stannite BeCu₂S₄Sn (temp. 300 K) was studied in r²SCAN, where its lattice thermal conductivity along the a axis within a single 100 nm grain equals 3.3 W/m·K, its b-axis lattice thermal conductivity of a single 100 nm grain equals 3.3 W/m·K and its intragrain lattice thermal conductivity along c for a grain size of 100 nm equals 2.7 W/m·K.